Calculated properties

When SO₂ adsorbed on the clean RuAl(110) surface (molecularly adsorbed at 1.00 per nm²) is calculated with vdW-DF2, the shortest adsorbate–surface S–Ru distance is 2.33 Å.
We ran rev-vdW-DF2 on HexSH adsorbed on bare Ru(0001) (molecularly adsorbed at 0.99 per nm²) (remark: at best metastable, as a reacted form is lower in r2SCAN+rVV10) and found that its shortest adsorbate–surface S–Ru distance is 2.32 Å.